Calculated properties

We ran r2SCAN on monoclinic Ti4Mo2Si3C3 (space group C2/c) and found that its Ti 3d PDOS per atom integrated over occupied states is 2.9, its occupied Ti 3d band centre relative to E_F is -2.87 eV, its Mo 4d PDOS per atom integrated over occupied states is 5.2, its occupied Mo 4d band centre relative to E_F is -3.66 eV, its Si 3p PDOS per atom integrated over occupied states is 2.8 and its occupied Si 3p band centre relative to E_F is -3.75 eV.